Computed values

| Crystal | Symmetry | System | Method | Remark | Result |
|---|---|---|---|---|---|
| GaSF | - | Ge substituting for Ga in a sheet, 1 in 12 | DFT (PBEsol) | - | computed largest energy gap near the Fermi level 2.033 eV; computed gap between the highest occupied and lowest unoccupied levels 0.435 eV |
| TiNb2Mo | Fm-3m | W substituting for Nb, 1 in 32 | hybrid DFT (HSE06) | - | ΔE$_{sub}$ -0.1 eV |
| Al$_2$B$_3$Ga$_3$P$_8$ | P222 | - | MACE-MPA-0 (machine-learned potential) | - | cell volume per atom 17 Å^3/atom |
| CuF3 | - | sheet | DFT (PBEsol) | - | ionization energy 9.3 eV |
| TaP (tantalum phosphide) | I4$_1$md | Ta-site Mn, doped with 25% manganese | DFT (r2SCAN) | - | lattice constant a 3.293 Å; c lattice constant 11.44 Å; mean dopant–neighbour distance over the 6 closest atoms 2.509 Å; ΔV/V (per-atom volumes) -1.478 % |
| hexagonal diamond silicon | P6$_3$/mmc | Te on a lattice site, on 1 of 72 sublattice sites | r2SCAN+rVV10 | doubtful | ΔE$_{sub}$ 2.0 eV |
| Pb$_4$SSe$_4$Sn(100) slab | I4/m | slab thickness = 19.1 Å | N12-SX | - | computed energy gap 1.3 eV |
| 15R-SiC | R3m | Re substituting for Si (site 4 of 5), 1 in 35 | OFR2 | - | net magnetic moment of the simulation cell (spin only) 1 μB; largest atomic spin magnetic moment 0.750 μB |